Simulation summary

DFT-r2SCAN gives an excess hydrogen atom in a-Ti60Ni40 (one simulated sample, most stable site, local environment of Ti at 1.89, 1.90, 1.90 and 1.94 Å, neglecting zero-point motion) (remark: this method missed its lab check on diffusion barriers; a learned potential made the glass) a solution energy per atom at the most stable site relative to H2 gas of -0.83 eV.
harmonic transition-state theory on r2SCAN+rVV10//rev-vdW-DF2 predicts that splitting of chemisorbed HN(CH3)2 into adsorbed N(CH3)2 and a hydrogen adatom on Si-terminated NbSi2(10-12) (remark: the same calculation in rev-vdW-DF2 missed its lab check on barriers) has a log10 k_fwd (s⁻¹) at 200 °C of 5.1, a log10 k_fwd (s⁻¹) at 300 °C of 6.5, a log10 k_fwd (s⁻¹) at 400 °C of 7.5, a common logarithm of the rate constant of the back reaction in s⁻¹ per site, at 300 °C and unit coverages of 0.3 and a log10 of the reaction probability per incident gas molecule at 300 °C of -0.3.
optB88-vdW//rev-vdW-DF2 predicts that Si-terminated IrSi(011) slab (axes b < a < c) carrying adsorbed CH2CHCCH (remark: the same calculation in rev-vdW-DF2 missed its lab check) has an adsorption energy ΔE_ads (exothermic negative) of -2.54 eV and a ΔE_form (ref. CH4(g) and H2(g)) of 4.26 eV.
PBE0-D3(BJ) on r2SCAN+rVV10 geometries predicts that one Ar atom in amorphous SiO2 (at one cell's lowest site, centred 3.38 Å from the nearest atom of the undisturbed glass, closest contact Ar to O 3.40 Å) (remark: not checked against measurements; a learned potential made the glass) has a dissolution energy (referenced to the free gas, negative if favorable) of -0.22 eV.
DFT-r2SCAN gives a Zn atom (bonded to 4 O; 3.89 Å from the defect) at an O vacancy holding one H (charge -1; as H on metal; the missing O was bonded to 1 Ga and 3 Zn; nearest metals Zn at 1.8 Å, Zn at 1.9 Å, Zn at 2.0 Å, Ga at 3.0 Å and In at 3.3 Å) in amorphous InGaZnO4 (a-InGaZnO4) (remark: not checked against measurements; a learned potential made the glass; it may ionize in a larger cell; metals trap two of the electrons, and in HSE06 such forms are almost never as stable as charge +1; without the cell's charged background, about 0.2 eV higher per unit of positive charge; with the core hole its sign may differ) an initial-state zinc 1s core-electron binding energy minus its mean value in the film without defects of -0.45 eV and an initial-state Zn 1s core-level binding energy shift relative to the same atom in the defect-free structure of -0.14 eV.
ωB97M-V//ωB97X-D3(BJ) predicts that the gas-phase reaction Si(CH3)3(OCH3) + Si(CH3)(OSiH3)3 → Si(CH3)4 + Si(OCH3)(OSiH3)3 (second reactant: a molecular model of a methyl; surface modeled: a low-k organosilicate) (remark: not checked against measurements) has a Δ_rH(298 K) of -1.4 kJ/mol, a Gibbs free energy change for the reaction at 100 °C and 1 bar of 0.2 kJ/mol, a Gibbs free energy change for the reaction at 200 °C and 1 bar of 1.1 kJ/mol, a Gibbs free energy change for the reaction at 300 °C and 1 bar of 2.2 kJ/mol and a Gibbs free energy change for the reaction at 400 °C and 1 bar of 3.3 kJ/mol.
PBEsol ΔSCF on HSE06 geometries predicts that a Si atom (bonded to 4 Si at 2.35 Å; 8.5 Å into the Si0.75Ge0.25 from the interface) in a stack of SiO2 on Si0.75Ge0.25(110) strained to Si (remark: atoms' shifts narrowly missed their lab check; one small model of the interface; the frozen core made Si's shifts 12% too large in test molecules) has a core-level shift (CLS) of Si 2p from its mean binding energy at interior sites of the Si0.75Ge0.25 of -0.03 eV, a Si 2p BE shift due to initial-state effects, relative to the average BE inside the Si0.75Ge0.25 of -0.06 eV and a final-state contribution to the Si 2p core-level shift relative to the mean line inside the Si0.75Ge0.25 of 0.03 eV.
harmonic transition-state theory on RPBE//rev-vdW-DF2 predicts that the reaction MoCl5* + SiH3* → MoCl4* + SiH3Cl* on Si-terminated hexagonal MoSi2(10-11) (remark: the surface itself rearranges; close to its periodic image, so may depend on the cell's size; only an estimate, as no saddle converged) has a 200 °C forward rate constant per site at unit coverages, log10(k/s⁻¹) of -0.9, a 300 °C forward rate constant per site at unit coverages, log10(k/s⁻¹) of 1.5, a 400 °C forward rate constant per site at unit coverages, log10(k/s⁻¹) of 3.2 and a common logarithm of the rate constant of the back reaction in s⁻¹ per site, at 300 °C and unit coverages of -1.6.